{"compound": "trigonal Na2LiRhH6", "space_group": "P-3m1", "method": "AM05", "formation enthalpy [eV/atom]": -0.3}
{"compound": "Co3RuPd4Si4", "space_group": "I-42m", "method": "hybrid DFT (HSE06)", "remark": "doubtful: the cell and its end members may not have kept one structure", "enthalpy of mixing ΔH_mix from the P4/nmm end members CoPdSi and RuPdSi [meV atom⁻¹]": -118.5}